When an In atom (neighbours O at 2.09, 2.15, 2.16, 2.21, 2.24 and 2.42 Å; nearest metal Ga at 3.06 Å; 4.04 Å from the defect) at an O vacancy holding one H (charge 0; as H on metal; the missing O was bonded to 1 In and 2 Zn; nearest metals Zn at 1.3 Å, Zn at 2.1 Å, In at 2.1 Å, Ga at 3.1 Å and Zn at 3.7 Å) in amorphous InGaZnO4 of low density (5.53 g/cm³) is calculated with HSE06 on r2SCAN geometries (remark: not checked against measurements; a learned potential made the glass; it may ionize in a larger cell; this method's Ga and In couplings were 30 to 70% too small in two measured radicals; the isotropic part lacks core polarization; this form is never the stable one in HSE06), the isotropic ¹¹⁵In hyperfine coupling is 169 MHz, the principal ¹¹⁵In hyperfine value (smallest in size) is 166 MHz, the principal ¹¹⁵In hyperfine value (middle in size) is 166 MHz and the principal ¹¹⁵In hyperfine value (largest in size) is 174 MHz.